Relaxed structures from a DFT study of the step Ga-O-H* + HfCl4 → Ga-O-HfCl3* + HCl (earlier: GaMe3 binds at O-H and loses Me as CH4, then H2O replaces the grafted group's Me with OH, releasing CH4 (twice)) on α-cristobalite SiO2(101) with 4.9 single silanols per nm²

They can include metastable forms, forms that only their symmetry keeps from distorting, and reference structures, such as a clean host or a free molecule. Many lattices were held, and may come from another functional. Learned potentials proposed many of the starting structures, and made any amorphous part.

A slab (1 Ga, 17 H, 66 O and 32 Si atoms), relaxed in r2SCAN+rVV10 with the first 40 atoms held:
116
Lattice="12.8567 0 0 -2.0524 12.6918 0 0 0 20" pbc="T T F"
H 7.08 2.814 4.75
H 3.353 5.987 4.75
H -0.375 9.16 4.75
H 8.755 12.333 4.75
H 1.73 0.184 5.224
H 10.859 3.357 5.224
H 7.132 6.53 5.224
H 3.405 9.703 5.224
O 5.86 1.102 6.082
Si 6.589 2.542 6.105
O 2.133 4.275 6.082
Si 2.862 5.715 6.105
O 11.262 7.448 6.082
Si -0.866 8.888 6.105
O 7.535 10.621 6.082
Si 8.264 12.061 6.105
O 9.266 0.518 6.524
O 5.539 3.691 6.524
O 1.812 6.864 6.524
O 10.942 10.037 6.524
Si 2.254 0.294 6.593
O 0 2.816 6.648
Si 11.383 3.467 6.593
O 9.129 5.989 6.648
Si 7.656 6.64 6.593
O 5.402 9.162 6.648
Si 3.929 9.813 6.593
O 1.675 12.335 6.648
O 2.383 1.84 7.04
O 11.512 5.013 7.04
O 7.785 8.186 7.04
O 4.058 11.358 7.04
Si 5.232 0.017 7.095
Si 1.505 3.19 7.095
Si 10.634 6.363 7.095
Si 6.907 9.536 7.095
O 7.806 2.577 7.164
O 4.078 5.75 7.164
O 0.351 8.923 7.164
O 9.48 12.096 7.164
Si 9.108 1.72 7.602
O 10.409 2.676 7.618
Si 5.377 4.895 7.611
O 6.684 5.846 7.615
Si 1.646 8.063 7.598
O 2.954 9.015 7.619
Si 10.779 11.238 7.599
O -0.774 12.193 7.616
O 5.251 0.664 8.577
O 1.546 3.825 8.577
O 10.646 7.004 8.576
O 6.955 10.146 8.588
O 8.933 1.139 9.105
O 5.179 4.367 9.127
O 1.405 7.46 9.075
O 10.564 10.655 9.086
O 1.762 11.646 9.936
Si 4.568 0.382 10.01
O 0.092 2.15 9.976
Si 0.886 3.563 10.022
O 9.224 5.328 10.007
Si 10 6.752 10.03
O 5.519 8.449 10.006
Si 6.314 9.857 10.034
O 3.575 1.581 10.411
O -0.134 4.768 10.36
O 8.98 7.951 10.392
O 5.281 11.072 10.35
Si 9.434 1.353 10.632
Si 1.918 7.657 10.594
Si 11.093 10.854 10.604
Si 5.656 4.542 10.67
O 3.385 7.009 10.769
O -0.303 10.196 10.775
O 10.9 0.742 10.893
O 7.135 3.925 10.864
O 9.507 2.91 11.029
O 2.084 9.22 10.958
O -1.618 12.42 10.974
O 5.76 0.369 11.127
Si 12.46 1.102 11.118
Si 8.677 4.296 11.137
O 5.752 6.091 11.138
O 11.175 6.759 11.139
Si 4.889 7.461 11.139
Si 1.233 10.598 11.073
O 2.034 3.561 11.16
O 7.448 9.898 11.182
Si 5.062 12.254 11.409
Si -0.372 5.89 11.506
O 8.377 0.536 11.571
Si 3.357 2.714 11.562
O 4.633 3.709 11.603
O 0.898 6.894 11.592
Si 8.809 9.08 11.551
O 10.046 10.115 11.582
O 5.02 8.254 12.549
O 1.456 11.263 12.507
O -0.156 1.771 12.585
O 8.844 4.959 12.611
H 0.748 1.708 12.93
H 9.747 5.074 12.936
O -0.707 5.174 12.928
O 4.715 11.51 12.879
O 3.015 2.062 12.997
O 8.715 8.428 13.025
H -0.365 4.283 13.065
H 8.215 7.613 13.127
H 4.276 8.497 13.128
H 5.189 10.681 13.062
H 3.63 1.465 13.475
Ga 2.831 11.344 13.66
O 3.36 9.741 14.333
O 4.645 0.266 14.426
H 2.679 9.289 14.84
H 5.34 0.556 15.022

A slab (1 Ga, 17 H, 66 O and 32 Si atoms), relaxed in rev-vdW-DF2 with the first 40 atoms held:
116
Lattice="12.8567 0 0 -2.0524 12.6918 0 0 0 20" pbc="T T F"
H 7.08 2.814 4.75
H 3.353 5.987 4.75
H -0.375 9.16 4.75
H 8.755 12.333 4.75
H 1.73 0.184 5.224
H 10.859 3.357 5.224
H 7.132 6.53 5.224
H 3.405 9.703 5.224
O 5.86 1.102 6.082
Si 6.589 2.542 6.105
O 2.133 4.275 6.082
Si 2.862 5.715 6.105
O 11.262 7.448 6.082
Si -0.866 8.888 6.105
O 7.535 10.621 6.082
Si 8.264 12.061 6.105
O 9.266 0.518 6.524
O 5.539 3.691 6.524
O 1.812 6.864 6.524
O 10.942 10.037 6.524
Si 2.254 0.294 6.593
O 0 2.816 6.648
Si 11.383 3.467 6.593
O 9.129 5.989 6.648
Si 7.656 6.64 6.593
O 5.402 9.162 6.648
Si 3.929 9.813 6.593
O 1.675 12.335 6.648
O 2.383 1.84 7.04
O 11.512 5.013 7.04
O 7.785 8.186 7.04
O 4.058 11.358 7.04
Si 5.232 0.017 7.095
Si 1.505 3.19 7.095
Si 10.634 6.363 7.095
Si 6.907 9.536 7.095
O 7.806 2.577 7.164
O 4.078 5.75 7.164
O 0.351 8.923 7.164
O 9.48 12.096 7.164
Si 9.109 1.716 7.626
O 10.419 2.676 7.649
Si 5.379 4.892 7.635
O 6.694 5.846 7.647
Si 1.646 8.058 7.619
Si 10.779 11.233 7.621
O -0.764 12.193 7.647
O 2.963 9.014 7.65
O 5.247 0.667 8.593
O 1.548 3.83 8.59
O 10.653 7.016 8.585
O 6.975 10.154 8.598
O 8.915 1.134 9.141
O 1.383 7.44 9.102
O 10.54 10.642 9.115
O 5.17 4.373 9.168
Si 4.553 0.383 10.035
O 0.088 2.126 9.994
Si 0.871 3.559 10.039
O 9.228 5.299 10.006
Si 9.986 6.748 10.039
O 5.518 8.434 10.008
Si 6.308 9.86 10.042
O 1.744 11.634 9.965
O 5.249 11.077 10.326
O 3.545 1.59 10.429
O -0.178 4.76 10.365
O 8.935 7.939 10.391
Si 1.909 7.632 10.631
Si 11.082 10.825 10.645
Si 9.426 1.329 10.683
Si 5.653 4.546 10.725
O 3.383 6.961 10.796
O -0.312 10.137 10.801
O 10.898 0.695 10.932
O 7.136 3.909 10.924
O 2.103 9.202 11.003
O -1.594 12.397 11.032
O 9.525 2.892 11.107
Si 1.223 10.578 11.118
O 5.741 0.381 11.174
Si 12.463 1.082 11.163
O 2.011 3.585 11.203
Si 8.69 4.291 11.181
O 5.767 6.101 11.223
O 11.153 6.781 11.175
Si 4.881 7.471 11.171
O 7.422 9.911 11.227
Si 5.036 12.225 11.443
Si -0.403 5.875 11.538
O 8.365 0.507 11.634
Si 3.333 2.715 11.607
O 0.889 6.866 11.649
Si 8.775 9.049 11.589
O 10.026 10.089 11.636
O 4.624 3.71 11.67
O 4.961 8.367 12.547
O -0.159 1.776 12.635
O 8.885 5.008 12.646
O 1.423 11.246 12.566
H 5.077 10.485 12.929
O 4.689 11.395 12.883
H 0.755 1.709 12.985
O 2.974 2.047 13.047
H 9.805 5.037 12.98
O -0.777 5.135 12.957
H -0.429 4.232 13.088
H 8.421 7.399 13.077
O 8.647 8.346 13.05
H 4.239 8.421 13.213
H 3.608 1.452 13.528
Ga 2.807 11.304 13.733
O 4.661 0.266 14.452
O 3.274 9.693 14.46
H 2.535 9.271 14.929
H 5.341 0.537 15.088

A slab (1 Ga, 17 H, 66 O and 32 Si atoms), relaxed in PBEsol with the first 40 atoms held:
116
Lattice="12.8567 0 0 -2.0524 12.6918 0 0 0 20" pbc="T T F"
H 7.08 2.814 4.75
H 3.353 5.987 4.75
H -0.375 9.16 4.75
H 8.755 12.333 4.75
H 1.73 0.184 5.224
H 10.859 3.357 5.224
H 7.132 6.53 5.224
H 3.405 9.703 5.224
O 5.86 1.102 6.082
Si 6.589 2.542 6.105
O 2.133 4.275 6.082
Si 2.862 5.715 6.105
O 11.262 7.448 6.082
Si -0.866 8.888 6.105
O 7.535 10.621 6.082
Si 8.264 12.061 6.105
O 9.266 0.518 6.524
O 5.539 3.691 6.524
O 1.812 6.864 6.524
O 10.942 10.037 6.524
Si 2.254 0.294 6.593
O 0 2.816 6.648
Si 11.383 3.467 6.593
O 9.129 5.989 6.648
Si 7.656 6.64 6.593
O 5.402 9.162 6.648
Si 3.929 9.813 6.593
O 1.675 12.335 6.648
O 2.383 1.84 7.04
O 11.512 5.013 7.04
O 7.785 8.186 7.04
O 4.058 11.358 7.04
Si 5.232 0.017 7.095
Si 1.505 3.19 7.095
Si 10.634 6.363 7.095
Si 6.907 9.536 7.095
O 7.806 2.577 7.164
O 4.078 5.75 7.164
O 0.351 8.923 7.164
O 9.48 12.096 7.164
Si 9.11 1.718 7.622
O 10.417 2.675 7.637
Si 5.381 4.897 7.634
O 6.694 5.846 7.633
Si 1.646 8.06 7.613
O 2.96 9.014 7.639
Si 10.78 11.236 7.616
O -0.766 12.192 7.635
O 5.243 0.65 8.594
O 1.549 3.81 8.595
O 10.657 7.005 8.583
O 6.983 10.133 8.6
O 8.928 1.16 9.146
O 1.382 7.453 9.096
O 10.543 10.67 9.116
O 5.192 4.432 9.186
Si 4.552 0.383 10.038
O 0.073 2.128 10.002
Si 0.875 3.545 10.043
O 9.213 5.303 9.996
Si 9.982 6.741 10.028
O 5.483 8.455 10.016
Si 6.31 9.854 10.04
O 1.71 11.657 9.982
O 5.279 11.093 10.297
O 3.58 1.613 10.425
O -0.16 4.759 10.359
O 8.944 7.939 10.368
Si 1.871 7.658 10.632
Si 9.394 1.361 10.698
Si 11.045 10.852 10.655
Si 5.623 4.619 10.756
O 3.344 7.01 10.828
O -0.348 10.185 10.835
O 10.868 0.764 10.988
O 7.108 4.018 11.004
O 2.044 9.224 11
O 9.449 2.917 11.134
Si 1.189 10.607 11.133
O -1.658 12.414 11.068
O 5.74 0.361 11.168
Si 12.439 1.118 11.191
O 2.004 3.559 11.211
Si 8.675 4.343 11.205
O 11.143 6.766 11.164
Si 4.83 7.538 11.201
O 7.411 9.88 11.23
O 5.697 6.162 11.287
Si 5.036 12.211 11.431
Si -0.412 5.866 11.524
O 8.343 0.515 11.633
Si 3.344 2.719 11.609
O 0.858 6.879 11.642
Si 8.768 9.027 11.578
O 9.995 10.09 11.625
O 4.598 3.753 11.668
O 4.884 8.494 12.537
O -0.143 1.828 12.644
O 8.959 5.082 12.642
O 1.416 11.252 12.583
H 4.989 10.379 12.785
O 4.69 11.336 12.835
O -0.799 5.116 12.932
H 9.903 5.083 12.92
H 0.787 1.768 12.96
O 3.011 2.038 13.043
H -0.469 4.201 13.036
H 8.572 7.319 13.013
O 8.64 8.295 13.019
H 4.169 8.57 13.226
H 3.649 1.423 13.506
Ga 2.838 11.305 13.684
O 4.698 0.263 14.389
O 3.264 9.683 14.399
H 2.49 9.251 14.798
H 5.391 0.554 15.003

A slab (3 Cl, 1 Ga, 16 H, 1 Hf, 66 O and 32 Si atoms), relaxed in r2SCAN+rVV10 with the first 40 atoms held:
119
Lattice="12.8567 0 0 -2.0524 12.6918 0 0 0 22" pbc="T T F"
H 7.08 2.814 4.75
H 3.353 5.987 4.75
H -0.375 9.16 4.75
H 8.755 12.333 4.75
H 1.73 0.184 5.224
H 10.859 3.357 5.224
H 7.132 6.53 5.224
H 3.405 9.703 5.224
O 5.86 1.102 6.082
Si 6.589 2.542 6.105
O 2.133 4.275 6.082
Si 2.862 5.715 6.105
O 11.262 7.448 6.082
Si -0.866 8.888 6.105
O 7.535 10.621 6.082
Si 8.264 12.061 6.105
O 9.266 0.518 6.524
O 5.539 3.691 6.524
O 1.812 6.864 6.524
O 10.942 10.037 6.524
Si 2.254 0.294 6.593
O 0 2.816 6.648
Si 11.383 3.467 6.593
O 9.129 5.989 6.648
Si 7.656 6.64 6.593
O 5.402 9.162 6.648
Si 3.929 9.813 6.593
O 1.675 12.335 6.648
O 2.383 1.84 7.04
O 11.512 5.013 7.04
O 7.785 8.186 7.04
O 4.058 11.358 7.04
Si 5.232 0.017 7.095
Si 1.505 3.19 7.095
Si 10.634 6.363 7.095
Si 6.907 9.536 7.095
O 7.806 2.577 7.164
O 4.078 5.75 7.164
O 0.351 8.923 7.164
O 9.48 12.096 7.164
Si 9.108 1.721 7.599
O 10.408 2.677 7.617
Si 5.377 4.891 7.606
O 6.678 5.851 7.616
Si 1.652 8.065 7.595
O 2.956 9.021 7.616
Si 10.779 11.236 7.601
O -0.775 12.192 7.616
O 5.249 0.691 8.564
O 1.513 3.826 8.581
O 10.662 7.006 8.574
O 6.91 10.157 8.586
O 8.939 1.131 9.098
O 5.193 4.323 9.108
O 1.474 7.462 9.079
O 10.561 10.636 9.082
O 1.748 11.703 9.919
Si 4.552 0.438 9.996
O 9.175 5.368 9.983
Si 9.985 6.77 10.014
O 0.09 2.192 10.053
Si 0.879 3.607 10.052
O 5.522 8.528 10.137
Si 6.301 9.943 10.055
O 8.982 7.998 10.336
O 3.551 1.632 10.388
O -0.122 4.831 10.396
O 5.274 11.152 10.389
Si 9.459 1.374 10.615
Si 5.685 4.496 10.644
Si 1.955 7.72 10.601
Si -1.748 10.845 10.595
O -0.281 10.201 10.756
O 10.905 0.728 10.884
O 7.164 3.888 10.856
O 3.418 7.077 10.861
O 2.132 9.29 10.913
O -1.617 12.413 10.936
O 9.571 2.942 10.961
O 5.802 6.065 11.043
O 5.742 0.449 11.113
Si 12.462 1.092 11.149
Si 8.702 4.297 11.11
Si 1.247 10.642 11.054
O 2.054 3.631 11.161
O 11.127 6.763 11.156
Si 4.949 7.418 11.168
O 7.481 10.016 11.153
Si 5.046 12.356 11.43
Si -0.363 5.975 11.523
Si 8.789 9.114 11.497
O 8.375 0.621 11.574
Si 3.351 2.749 11.563
O 4.66 3.707 11.601
O 0.877 7.01 11.563
O 10.082 10.076 11.588
O 1.461 11.306 12.485
O -0.189 1.658 12.649
O 8.909 4.941 12.588
O 5.142 8.027 12.711
O 8.383 8.411 12.903
O 4.682 11.69 12.924
H 0.718 1.704 12.982
O 2.994 2.087 12.986
H 9.79 4.856 12.976
O -0.663 5.345 12.988
H 6.078 8.115 12.982
H 8.851 7.626 13.203
H 5.268 11.01 13.285
H 3.593 1.498 13.492
H 0.074 5.005 13.504
Ga 2.772 11.393 13.7
Cl 2.982 6.166 13.99
O 3.296 9.805 14.345
O 4.536 0.29 14.481
Hf 3.98 8.13 14.87
H 5.128 0.542 15.194
Cl 6.261 8.38 15.452
Cl 3.117 7.972 17.029

A slab (3 Cl, 1 Ga, 16 H, 1 Hf, 66 O and 32 Si atoms), relaxed in rev-vdW-DF2 with the first 40 atoms held:
119
Lattice="12.8567 0 0 -2.0524 12.6918 0 0 0 22" pbc="T T F"
H 7.08 2.814 4.75
H 3.353 5.987 4.75
H -0.375 9.16 4.75
H 8.755 12.333 4.75
H 1.73 0.184 5.224
H 10.859 3.357 5.224
H 7.132 6.53 5.224
H 3.405 9.703 5.224
O 5.86 1.102 6.082
Si 6.589 2.542 6.105
O 2.133 4.275 6.082
Si 2.862 5.715 6.105
O 11.262 7.448 6.082
Si -0.866 8.888 6.105
O 7.535 10.621 6.082
Si 8.264 12.061 6.105
O 9.266 0.518 6.524
O 5.539 3.691 6.524
O 1.812 6.864 6.524
O 10.942 10.037 6.524
Si 2.254 0.294 6.593
O 0 2.816 6.648
Si 11.383 3.467 6.593
O 9.129 5.989 6.648
Si 7.656 6.64 6.593
O 5.402 9.162 6.648
Si 3.929 9.813 6.593
O 1.675 12.335 6.648
O 2.383 1.84 7.04
O 11.512 5.013 7.04
O 7.785 8.186 7.04
O 4.058 11.358 7.04
Si 5.232 0.017 7.095
Si 1.505 3.19 7.095
Si 10.634 6.363 7.095
Si 6.907 9.536 7.095
O 7.806 2.577 7.164
O 4.078 5.75 7.164
O 0.351 8.923 7.164
O 9.48 12.096 7.164
Si 9.11 1.716 7.621
O 10.418 2.679 7.648
Si 5.379 4.887 7.628
O 6.688 5.852 7.648
Si 1.653 8.06 7.618
O 2.965 9.022 7.647
Si 10.779 11.231 7.623
O -0.766 12.192 7.647
O 5.247 0.697 8.578
O 1.513 3.837 8.592
O 10.667 7.018 8.583
O 6.913 10.168 8.597
O 8.932 1.118 9.129
O 5.18 4.305 9.138
O 1.464 7.444 9.11
O 10.542 10.617 9.11
O 1.751 11.683 9.948
Si 4.541 0.439 10.019
O 9.179 5.35 9.997
Si 9.976 6.773 10.028
O 0.1 2.169 10.073
Si 0.869 3.608 10.07
Si 6.288 9.947 10.072
O 5.518 8.513 10.15
O 8.943 7.996 10.342
O 3.517 1.632 10.407
O -0.163 4.825 10.411
O 5.239 11.154 10.402
Si 1.968 7.69 10.642
Si -1.742 10.811 10.63
Si 9.475 1.352 10.654
Si 5.698 4.473 10.681
O -0.273 10.133 10.769
O 10.922 0.675 10.917
O 7.179 3.833 10.882
O 3.431 7.017 10.897
O 9.62 2.928 11.014
O 2.175 9.268 10.967
O -1.571 12.385 10.983
Si 8.719 4.279 11.147
O 5.851 6.05 11.086
Si 1.253 10.613 11.094
O 5.729 0.478 11.157
Si 12.485 1.066 11.192
O 2.046 3.665 11.196
O 11.114 6.794 11.191
Si 4.966 7.401 11.21
O 7.466 10.04 11.193
Si 8.764 9.102 11.533
Si 5.031 12.355 11.472
O 8.382 0.61 11.632
Si 3.334 2.75 11.604
Si -0.385 5.969 11.562
O 0.884 6.986 11.624
O 10.082 10.05 11.646
O 4.667 3.693 11.662
O 1.425 11.287 12.541
O 8.911 4.949 12.633
O -0.169 1.646 12.701
O 5.154 8.024 12.76
O 8.332 8.371 12.935
H 0.753 1.687 13.031
O 2.947 2.082 13.032
H 9.8 4.856 13.029
O -0.719 5.327 13.03
H 6.102 8.095 13.035
O 4.663 11.678 12.974
H 8.774 7.542 13.193
H 5.252 10.981 13.326
H 0.012 4.947 13.547
H 3.554 1.493 13.553
Ga 2.731 11.375 13.776
Cl 2.988 6.133 14.083
O 3.279 9.791 14.434
O 4.484 0.288 14.549
Hf 3.963 8.106 14.975
H 5.082 0.541 15.27
Cl 6.251 8.324 15.555
Cl 3.079 7.961 17.132

A slab (3 Cl, 1 Ga, 16 H, 1 Hf, 66 O and 32 Si atoms), relaxed in PBEsol with the first 40 atoms held:
119
Lattice="12.8567 0 0 -2.0524 12.6918 0 0 0 22" pbc="T T F"
H 7.08 2.814 4.75
H 3.353 5.987 4.75
H -0.375 9.16 4.75
H 8.755 12.333 4.75
H 1.73 0.184 5.224
H 10.859 3.357 5.224
H 7.132 6.53 5.224
H 3.405 9.703 5.224
O 5.86 1.102 6.082
Si 6.589 2.542 6.105
O 2.133 4.275 6.082
Si 2.862 5.715 6.105
O 11.262 7.448 6.082
Si -0.866 8.888 6.105
O 7.535 10.621 6.082
Si 8.264 12.061 6.105
O 9.266 0.518 6.524
O 5.539 3.691 6.524
O 1.812 6.864 6.524
O 10.942 10.037 6.524
Si 2.254 0.294 6.593
O 0 2.816 6.648
Si 11.383 3.467 6.593
O 9.129 5.989 6.648
Si 7.656 6.64 6.593
O 5.402 9.162 6.648
Si 3.929 9.813 6.593
O 1.675 12.335 6.648
O 2.383 1.84 7.04
O 11.512 5.013 7.04
O 7.785 8.186 7.04
O 4.058 11.358 7.04
Si 5.232 0.017 7.095
Si 1.505 3.19 7.095
Si 10.634 6.363 7.095
Si 6.907 9.536 7.095
O 7.806 2.577 7.164
O 4.078 5.75 7.164
O 0.351 8.923 7.164
O 9.48 12.096 7.164
Si 9.113 1.72 7.618
O 10.416 2.681 7.636
Si 5.381 4.891 7.625
O 6.685 5.854 7.635
Si 1.653 8.061 7.618
O 2.962 9.02 7.637
Si 10.781 11.234 7.619
O -0.767 12.192 7.636
O 5.236 0.678 8.58
O 1.521 3.833 8.585
O 10.675 7.022 8.571
O 6.891 10.138 8.609
O 8.957 1.154 9.139
O 5.207 4.339 9.146
O 1.463 7.463 9.116
O 10.549 10.654 9.116
Si 4.536 0.432 10.023
O 0.092 2.16 10.038
Si 0.865 3.593 10.048
O 9.15 5.376 9.964
Si 9.962 6.786 10
O 1.742 11.682 9.979
Si 6.276 9.941 10.09
O 5.453 8.543 10.192
O 8.944 8.016 10.29
O 3.521 1.633 10.4
O -0.176 4.801 10.373
O 5.268 11.179 10.423
Si 9.454 1.416 10.673
Si 5.668 4.523 10.703
Si 1.91 7.692 10.667
Si 11.074 10.843 10.65
O -0.311 10.193 10.82
O 10.9 0.775 11.001
O 9.565 2.988 11.032
O 7.154 3.93 10.971
O 3.374 7.049 10.96
O 2.089 9.263 11.011
O -1.642 12.408 11.037
O 5.727 0.485 11.147
O 5.777 6.092 11.126
Si 1.22 10.636 11.132
Si 12.476 1.121 11.212
O 2.027 3.65 11.18
Si 8.703 4.358 11.163
O 11.101 6.803 11.156
O 7.451 10.004 11.208
Si 4.904 7.444 11.262
Si -0.434 5.929 11.522
Si 8.758 9.072 11.52
Si 5.034 12.382 11.474
O 8.362 0.66 11.632
Si 3.32 2.746 11.59
O 4.635 3.709 11.649
O 0.833 6.94 11.621
O 10.045 10.056 11.638
O 8.986 5.079 12.607
O 1.422 11.311 12.57
O -0.084 1.771 12.678
O 5.101 8.074 12.801
H 9.927 5.043 12.9
O 11.999 5.23 12.943
O 8.386 8.275 12.892
H 0.862 1.763 12.958
O 2.925 2.08 13.011
H 8.704 7.354 12.989
O 4.649 11.743 12.983
H 6.05 8.16 13.078
H -0.352 4.454 13.242
H 5.218 11.048 13.373
H 3.536 1.487 13.547
Ga 2.733 11.482 13.769
Cl 2.931 6.38 14.276
O 4.448 0.412 14.467
O 3.302 9.968 14.525
Hf 4.033 8.307 15.044
H 5.042 0.724 15.168
Cl 6.351 8.61 15.411
Cl 3.384 8.207 17.269
